A boron interstitial defect in zinc blende CdTe was studied in HSE, where its distance from the B atom to its nearest neighbour, Te (charge +3) equals 2.18 Å and its distance from the B atom to its nearest neighbour, Cd (charge +1) equals 2.14 Å.